Ba6PTe2I3 in C2/m
functional: r2SCAN+rVV10
DOS at the Fermi level: 0.39 per eV per atom

Cs3La2DyTe6 in C2/m
functional: r2SCAN+rVV10 shifted to the HSE06 gap
refractive index n (λ → ∞): 2.43
electronic contribution to the dielectric constant: 5.88
real part of the complex refractive index at 589 nm: 2.70
long-wavelength birefringence: 0.114
refractive-index anisotropy at 589 nm: 0.204
lowest photon energy with direct absorption coefficient α_dir ≥ 1 μm⁻¹: 2.70 eV

La6PSe2S3 in C2/m, monoclinic
functional: r2SCAN+rVV10
R at λ = 450 nm: 20 %
R at λ = 550 nm: 10 %
R at λ = 633 nm: 28 %
R at λ = 650 nm: 36 %

Nb2NiTe2O10 in P-1, triclinic
functional: r2SCAN+U
Nb quadrupolar coupling magnitude: 61.3 MHz
highest ν_NQR(Nb): 9.78 MHz
electric field gradient Vzz at Te: -50.4 ×10²¹ V/m²
asymmetry parameter of the electric field gradient at Te: 0.25

TiCuNaTeSe2 in P21/m, monoclinic
functional: DFT-r2SCAN
volume: 22 Å3/atom

intermetallic Cu2AgAu2Zn2 in C2/m, monoclinic
functional: DFT-r2SCAN
average QTAIM atomic volume of Cu: 12.2 Å³
average QTAIM atomic volume of Ag: 15.8 Å³
average QTAIM atomic volume of Au: 19.5 Å³
average QTAIM atomic volume of Zn: 12.1 Å³

intermetallic MnNiPdGa in F-43m, cubic
functional: DFT-r2SCAN
Mn 3d contribution to N(EF) in states per eV per Mn atom: 0.31
Ni 3d contribution to N(EF) in states per eV per Ni atom: 0.87
Pd 4d contribution to N(EF) in states per eV per Pd atom: 0.32
Ga 4s contribution to N(EF) in states per eV per Ga atom: 0.063
Ga 4p contribution to N(EF) in states per eV per Ga atom: 0.47

MgCN2 in P63/mmc
functional: DFT-r2SCAN
energy separation ΔE to the next valence band: 0.00 eV